formula  symmetry  system  functional  result
tetragonal Ca<sub>2</sub>La<sub>4</sub>Pb<sub>2</sub>ON  I4/mmm  -  LDA  density of states within about 0.2 eV of the Fermi energy 0.691 states/eV per atom
tetragonal TaIr<sub>2</sub>Cu  I4/mmm  -  OFR2  formation enthalpy -0.5 eV per atom
tetragonal Ba<sub>3</sub>Sr  I4/mmm  -  HSE06  theoretical E<sub>gap</sub> 0.0 eV
cubic ZrPdNiGa  F-43m  -  r2SCAN  density of states within about 0.2 eV of the Fermi energy 0.695 states/eV per atom; mean Fermi speed 3.705 10⁵ m/s
BiIn2LaTe6  Cm  -  rev-vdW-DF2  theoretical E<sub>gap</sub> 0.3 eV
cubic HfAg<sub>2</sub>Zn  Fm-3m  -  r2SCAN  density of states within about 0.2 eV of the Fermi energy 0.344 states/eV per atom; mean Fermi speed 6.523 10⁵ m/s; free-carrier plasma energy averaged over all directions 4.865 eV; direction-averaged ρλ 14.40 10⁻¹⁶ Ω m²
tetragonal Zr<sub>2</sub>CN  I4<sub>1</sub>/amd  -  r2SCAN  electrical resistivity at 300 K 14 micro-ohm cm
CaRuO4F  C2/m  -  HSE06  formation enthalpy -1.6 eV per atom
tetragonal ZrRh<sub>2</sub>Li  P4/mmm  +3.6% shear strain between [110] and [001]  r2SCAN  density of states within about 0.2 eV of the Fermi energy 0.431 states/eV per atom; mean Fermi speed 5.353 10⁵ m/s; strain energy 3.986 meV atom⁻¹; shear stress τ 2.385 GPa
tetragonal Pt<sub>3</sub>Cu  P4/mmm  -  r2SCAN  density of states within about 0.2 eV of the Fermi energy 1.315 states/eV per atom; mean Fermi speed 3.573 10⁵ m/s; free-carrier plasma energy averaged over all directions 7.200 eV; ħω_p,ab 7.630 eV; Drude plasma energy ħω_p along the c axis 6.251 eV; direction-averaged ρλ 5.200 10⁻¹⁶ Ω m²
tetragonal CaMgAu<sub>2</sub>  P4/mmm  -  r2SCAN  unit cell dimension a 3.456 Å; unit cell dimension c 6.876 Å; D<sub>calc</sub> 9.269 g/cc; nearest-neighbor distance averaged over all atoms 2.928 Å
TiCr2  Fd-3m  +1.12% shear strain between [001] and [110]  TM  density of states within about 0.2 eV of the Fermi energy 0.525 states/eV per atom; strain energy 0.435 meV atom⁻¹; shear stress τ 0.950 GPa